Formula & System & Theory & Remark & Result \\
\hline
splitting of the Si–N linkage of Si(OSiH3)2(NH2)-NHSiH3 (a molecular model of silicon oxynitride) by the H2PO4⁻ anion in aqueous media & associative pathway, 3 additional explicit waters, etchant concentration 1 mol/L & ωB97M-V/SMD//B3LYP-D4 & this method missed its lab check & Gibbs free energy of the reactant complex relative to the separated reactants at 25 °C 16.9 kJ mol⁻¹; relative Gibbs energy of intermediate 1 (adduct, 25 °C, separated reactants = 0) -17.1 kJ mol⁻¹; relative free energy of the second transition structure (H transfer) at 25 °C, with the sum of the isolated reactants set to zero 21.8 kJ mol⁻¹; second-intermediate free energy referenced to the free reactants (adduct, 25 °C) 7.7 kJ mol⁻¹; Gibbs free energy of TS3 (Si-N bond cleavage) relative to the separated reactants at 25 °C 27.0 kJ mol⁻¹; G_rel of the product complex (25 °C, reference: infinitely separated reactants) -52.9 kJ mol⁻¹ \\
neutral aqueous hydrolysis of Si(GeH3)(OH)2–GeH3 (a cluster mimicking SiGe) at the Si–Ge bond & in neat water with 4 additional explicit waters, associative route & PBE0-D3(BJ)/SMD//B3LYP-D4 & this method missed its lab check & Gibbs free energy of the reactant complex relative to the separated reactants at 25 °C 11.1 kJ mol⁻¹; ΔG_TS1 relative to the sum of the isolated reactants (Si–O bond making, T = 25 °C) 61.6 kJ mol⁻¹; relative Gibbs energy of intermediate 1 (adduct, 25 °C, separated reactants = 0) 56.9 kJ mol⁻¹; free energy of the second transition state (Si–Ge bond breaking and hydrogen transfer) with respect to the isolated reactants at 25 °C 67.1 kJ mol⁻¹; Gibbs free energy change at 25 °C from the separated reactants to the second intermediate, with the bond broken and a new group bonded to the central atom 45.9 kJ mol⁻¹; G_rel of the product complex (25 °C, reference: infinitely separated reactants) -63.8 kJ mol⁻¹ \\
F⁻-induced Si–Si bond scission in the silicon model cluster Si(OH)3–Si(SiH3)3 in water & associative pathway, 3 additional explicit waters, etchant concentration 1 mol/L & PBE0-D3(BJ)/SMD//B3LYP-D4 & this method missed its lab check & Gibbs free energy of the reactant complex relative to the separated reactants at 25 °C 9.6 kJ mol⁻¹; ΔG_TS1 relative to the sum of the isolated reactants (Si–F bond making, T = 25 °C) 47.3 kJ mol⁻¹; relative Gibbs energy of intermediate 1 (adduct, 25 °C, separated reactants = 0) 26.9 kJ mol⁻¹; Gibbs free energy change at 25 °C from the separated reactants to the second intermediate, with the bond broken and a new group bonded to the central atom -7.8 kJ mol⁻¹; ΔG(TS3, H transfer) vs. separated reactants at 25 °C 5.0 kJ mol⁻¹; G_rel of the product complex (25 °C, reference: infinitely separated reactants) -49.4 kJ mol⁻¹ \\
Al(OH)2(H2O)-PH2 + Br2 reaction in water (Al–P bond oxidation, cluster model of AlP) & explicit solvation by 3 extra waters, 1 molar etchant, oxidation in more than one elementary step & r²SCAN-D4/SMD//B3LYP-D4 & this method missed its lab check; includes the metal's uptake of water; the metal may hold too few waters & Gibbs free energy of the reactant complex relative to the separated reactants at 25 °C -3.5 kJ mol⁻¹; Gibbs energy of the intermediate relative to the separated reactants (with the bond whole and no new group other than water on the metal after the oxidant has split, 25 °C) -201.5 kJ/mol; G_rel of the product complex (25 °C, reference: infinitely separated reactants) -348.0 kJ mol⁻¹ \\
Si–Ge bond cleavage in SiH2(GeH3)-GeH3 (a cluster model of SiGe) by HF2⁻ in aqueous solution & associative pathway, 6 additional explicit waters, etchant concentration 1 mol/L & r²SCAN-D4/SMD//B3LYP-D4 & this method missed its lab check & Gibbs free energy of the reactant complex relative to the separated reactants at 25 °C 32.0 kJ mol⁻¹; ΔG_TS1 relative to the sum of the isolated reactants (Si–F bond making, T = 25 °C) 66.5 kJ mol⁻¹; relative Gibbs energy of intermediate 1 (adduct, 25 °C, separated reactants = 0) 61.0 kJ mol⁻¹; Gibbs free energy change at 25 °C from the separated reactants to the second intermediate, with the bond broken and a new group bonded to the central atom 89.4 kJ mol⁻¹; free-energy change for forming the third intermediate (cleaved bond, new group at the reaction centre) from the separated reactants at 25 °C 84.0 kJ mol⁻¹; G_rel of the product complex (25 °C, reference: infinitely separated reactants) -27.4 kJ mol⁻¹ \\
the aqueous oxidation of the Si-H bond of SiH2(CH3)-H (a cluster model of hydrogen-rich SiC or SiCO) by H2O2 & 3 further explicit waters, etchant at 1 mol/L, one-step oxidation & r²SCAN-D4/SMD//B3LYP-D4 & this method missed its lab check & Gibbs free energy of the reactant complex relative to the separated reactants at 25 °C 27.1 kJ mol⁻¹; Gibbs energy at 25 °C of the activated complex (forming Si···O and H···O, breaking Si···H and O···O) minus that of the isolated reactants 104.9 kJ mol⁻¹; G_rel of the product complex (25 °C, reference: infinitely separated reactants) -404.9 kJ mol⁻¹ \\
the aqueous cleavage of the Si-C bond of Si(OH)2F-CH3 (a cluster model of a low-k organosilicate) by water (helped by ethylenediamine) & 3 further explicit waters, etchant at 1 mol/L, associative path & LC-ωPBE-D3(BJ)/SMD//B3LYP-D4 & this method missed its lab check & Gibbs free energy of the reactant complex relative to the separated reactants at 25 °C -1.9 kJ mol⁻¹; Gibbs free energy of the first transition state (Si-O bond formation and 2 H transfers) relative to the separated reactants at 25 °C 51.4 kJ mol⁻¹; Gibbs free energy change for forming the intermediate adduct from the separated reactants at 25 °C 26.3 kJ mol⁻¹; ΔG‡ of TS2 for Si–C cleavage with 2 H transfers at 25 °C, measured from the separated reactants 137.7 kJ mol⁻¹; G_rel of the product complex (25 °C, reference: infinitely separated reactants) -90.5 kJ mol⁻¹ \\
the aqueous cleavage of the Ge-Si bond of GeH2(SiH3)-SiH3 (a cluster model of SiGe) by HF & 2 further explicit waters, etchant at 1 mol/L, direct path with no adduct & DLPNO-CCSD(T)/CBS//B3LYP-D4 plus ωB97M-V/SMD solvation & this method missed its lab check & Gibbs free energy of the reactant complex relative to the separated reactants at 25 °C 32.9 kJ mol⁻¹; ΔG‡ relative to separated reactants (Ge–F forming, Ge–Si breaking, 3 H transfers, 25 °C) 212.5 kJ mol⁻¹; G_rel of the product complex (25 °C, reference: infinitely separated reactants) 31.0 kJ mol⁻¹ \\